Within transition-state theory on optB88-vdW//r2SCAN+rVV10, the reaction CF3COOH → C2OF3* + O* + H* (in which further bonds part too) on clean (110) surface of molybdenum (at a gas pressure of 10 Pa, in a 1.12 nm² simulation cell) (remark: r2SCAN+rVV10 missed its lab check on sticking probabilities; other bonds change too) is found to have a log10 of the reverse rate constant in s⁻¹ (250 °C) of -17.8.

An O atom (of a hydroxyl; neighbours In at 2.15 Å (which has 6 O), In at 2.23 Å (5 O); H at 0.963 Å; 0.96 Å from the defect) at interstitial H (charge -1; as a hydroxyl; nearest metals In at 2.7 Å, In at 2.8 Å, Ga at 3.2 Å, In at 3.5 Å and Zn at 3.5 Å) in amorphous InGaZnO4 (cooled at 270 K/ps) was studied in HSE06 ΔSCF on r2SCAN geometries (remark: a learned potential made the glass; it may ionize in a larger cell; metals trap two of the electrons, and in HSE06 such forms are almost never as stable as charge +1; without the cell's charged background, about 0.2 eV higher per unit of positive charge), where its core-level O 1s binding-energy shift (relative to its element's mean in the defect-free film) equals 0.56 eV.

Within r2SCAN+SOC + Boltzmann transport with a constant relaxation time, tetragonal Ge1 Hf1 Te1 in P4/nmm (geometry optimized at the r²SCAN level) (remark: the same calculation in r2SCAN missed its lab check on Hall coefficients for a constant mean free path; so anisotropic that a polycrystal's value can lie far from the mean) is found to have an ordinary weak-field Hall coefficient at 295 K (negative if electron-like) (field along a) of -1.69 ×10⁻¹⁰ m³/C, an ordinary weak-field Hall coefficient at 295 K (negative if electron-like) (field along c) of 2.38 ×10⁻¹⁰ m³/C and an ordinary weak-field Hall coefficient at 295 K (negative if electron-like) (averaged over directions) of -0.332 ×10⁻¹⁰ m³/C.

Within RPBE on rescaled rev-vdW-DF2 geometries, the (111) face of aluminum with one cobalt atom incorporated substitutionally in its first atomic layer (remark: the same calculation in rev-vdW-DF2 missed its lab check on pure metals; a lower magnetic state may have been missed; reference state: a lower magnetic state may have been missed) is found to have a segregation energy (from the like site 4.7 Å deep, negative if this site is favored) of 0.27 eV.

gaseous Ru(PF3)4 was studied in ωB97M-V//PBE0-D3(BJ), where its energy of the triplet relative to the singlet equals 43.1 kJ/mol.

(1-ethyl-1,4-cyclohexadiene)(ethylbenzene)ruthenium adsorbed on a full inhibitor layer of (dimethylamino)trimethylsilane (bound by SiMe3(NMe2) + H* → SiC3H9* + C2H7N; 0.7 per nm²) on methylated a-SiO2 (SiOCH model) with 2.8 Si-CH3 and 1.4 OH per nm² (at a gas pressure of 10 Pa, in a 1.45 nm² simulation cell) was studied in transition-state theory on rev-vdW-DF2//r2SCAN+rVV10 (remark: not checked against measurements; crowded by its periodic images; one patch of a glass that a learned potential made; the slab may have a lower form; with estimated vibrations), where its log10 of the equilibrium fractional coverage by the intact molecule, ignoring reactions (250 °C) equals -8.7.

rhombohedral Ni3 S2 in R32 (geometry optimized at the r²SCAN level) was studied in PBEsol + Boltzmann transport with a constant mean free path (remark: the same calculation in r2SCAN missed its lab check), where its ordinary weak-field Hall coefficient at 295 K (negative if electron-like) (field along a) equals -0.593 ×10⁻¹⁰ m³/C, its ordinary weak-field Hall coefficient at 295 K (negative if electron-like) (field along c) equals -1.89 ×10⁻¹⁰ m³/C and its ordinary weak-field Hall coefficient at 295 K (negative if electron-like) (averaged over directions) equals -1.03 ×10⁻¹⁰ m³/C.

A Ga atom (neighbours O at 1.89, 1.89 and 1.90 Å; H at 1.57 Å; nearest metal Zn at 2.97 Å; 1.57 Å from the defect) at an O vacancy holding two H (charge +2; as one H on metal and a hydroxyl; the missing O was bonded to 3 In and 1 Ga; nearest metals Ga at 1.8 Å, In at 2.3 Å, In at 2.5 Å, In at 2.5 Å and Ga at 3.6 Å) in amorphous In-Ga-Zn oxide (In:Ga:Zn = 2:1:2) was studied in LAK ΔSCF on r2SCAN geometries (remark: not checked against measurements; a learned potential made the glass; without the cell's charged background, about 0.2 eV higher per unit of positive charge), where its core-level Ga 2p binding-energy shift (relative to its element's mean in the defect-free film) equals 0.37 eV.

Within r2SCAN+rVV10, the etch step (*Si)2(*SiCl)GeCl + Cl2(g) → (*Si)(*SiCl)GeCl2 + *SiCl (Cl2 breaking the Ge-Si back bond; Ge in place of the reacting Si atom) on (2×1) Si(100) with Cl on every dimer atom, one each (cell area 1.18 nm²) is found to have a zero-point correction to the adsorption energy before reaction of 0.01 eV and a zero-point correction to the reaction energy (from the separated reactants to the product) of 0.04 eV.

Within r2SCAN+rVV10, a Cl atom (in AlCl2; bonded to Al) of reacted AlCl3 (split into AlCl2 (on O and Zr) and Cl (on Zr)) on bare monoclinic ZrO2(-111) (coverage 0.75 per nm²) (remark: other products may be lower) is found to have a bond length Cl-Al of 2.09 Å and a height above the adsorbate-free surface's top heavy atom of 3.1 Å.

Ir growth on Ir(111) by thermal ALD, half-cycle A: IrCl3, half-cycle B: H2 (doses: 10 Pa for 2 s then 100 Pa for 10 s, with 5 s purges) was studied in a mean-field microkinetic model on rev-vdW-DF2 (worse than guessing on published processes) (remark: this model missed its lab check; unlimited, CVD-like growth from an endless supply of gas; growth may be false, as a reactant would probably just condense), where its net Ir growth per cycle (300 °C) equals 26 atoms/nm² and its net Ir growth per cycle (400 °C) equals 1700 atoms/nm².

polar Pca2₁ HfO2 containing Pr on 6.25% of cation sites together with compensating O-site vacancies on 1.56% of O sites (stress-free, one Hf30Pr2O63 SQS, monodomain, 1 = long axis, 3 = polarization direction with fluorite as the nonpolar reference) was studied in r2SCAN meta-GGA (remark: not checked against measurements), where its piezoelectric constant d33 equals -1.9 pm/V, its piezoelectric constant d31 equals -3.9 pm/V, its piezoelectric constant d32 equals -2.0 pm/V, its piezoelectric constant d15 equals -4.5 pm/V, its piezoelectric constant d24 equals 6.3 pm/V and its piezoelectric constant d33,f of a clamped film (along c) equals -3.69 pm/V.

Within r2SCAN meta-GGA, an O atom (bonded to 2 In and 2 Zn; 3.14 Å from the defect) at an O vacancy holding two H (charge 0; as two H on metals; the missing O was bonded to 2 In, 1 Ga and 1 Zn; nearest metals Ga at 2.2 Å, Zn at 2.2 Å, In at 2.2 Å, In at 2.3 Å and In at 3.6 Å) in amorphous In-Ga-Zn oxide (In:Ga:Zn = 10:1:1) (remark: not checked against measurements; a learned potential made the glass; with the core hole its sign may differ) is found to have an initial-state O 1s binding-energy shift (relative to its element's mean in the defect-free film) of -0.58 eV and an initial-state O 1s binding-energy shift (relative to the same atom without the defect) of -0.04 eV.

the reaction Ru(tmm)* + O* → Ru(CH2C(CH)CH2)* + OH* on Ru(10-11) (tmm: trimethylenemethane) was studied in harmonic transition-state theory on r2SCAN+rVV10//rev-vdW-DF2 (remark: the same calculation in rev-vdW-DF2 missed its lab check on barriers), where its log10 of the forward rate constant in s⁻¹ (200 °C, per site at unit coverages) equals -1.0, its log10 of the forward rate constant in s⁻¹ (300 °C, per site at unit coverages) equals 1.4, its log10 of the forward rate constant in s⁻¹ (400 °C, per site at unit coverages) equals 3.2 and its log10 of the backward rate constant in s⁻¹ (300 °C, per site at unit coverages) equals 3.8.

an O vacancy with added N near the interface of amorphous SiO2 on amorphous InGaZnO4 (3.3 Å into the amorphous InGaZnO4 from interface 1) was studied in TASK (remark: one site in one model; a metastable level in HSE06; includes a wider rearrangement of the stack; an unsure charge correction; its depth differs with its charge; the same calculation in HSE06 missed its lab check), where its transition level above valence band of amorphous InGaZnO4 (+3/+2) equals 1.43 eV.

Within PW6B95-D3(BJ)//ωB97X-D3(BJ), the reactant complex of the gas-phase reaction Ru(C2H5)Cp(CO) + Si(OH)2(OSiH3)2 → RuH(OSi(OH)(OSiH3)2)(C2H5)Cp(CO) (singlet; second reactant: a molecular model of a geminal silanol; surface modeled: silica) (remark: not checked against measurements) is found to have an enthalpy at 298 K relative to the separated reactants of -43.7 kJ/mol.